First-principles data

cubic CaTiO3 in Pm-3m
functional: r2SCANh
a: 3.842 Å
lab value: a = 3.897 Å (cubic perovskite)

cubic perovskite BaTiO3
functional: r2SCANh
modulus of elasticity in shear (isotropic): 123 GPa
isotropic Young's modulus: 304 GPa
Poisson's ratio (polycrystalline average): 0.230
stiffness matrix element C11: 326 GPa
stiffness matrix element C12: 119 GPa
stiffness matrix element C13: 119 GPa
lab value: Young's modulus = 120 GPa (cubic, ceramic, above Tc), C11 = 214 GPa (cubic), C12 = 140 GPa (cubic); BaTiO3 (P4mm): shear modulus = 37 GPa (298 K), Poisson's ratio = 0.34 (296 K)

WCl4 in C2/m
functional: revPBE+D3
total magnetic moment per atom: 0.00 μB/atom

zinc-blende CuBr
functional: vdW-DF-cx
stiffness matrix element C33: 58.6 GPa
stiffness matrix element C44: 16.2 GPa
stiffness matrix element C66: 16.2 GPa
lab value: C44 = 14.7 GPa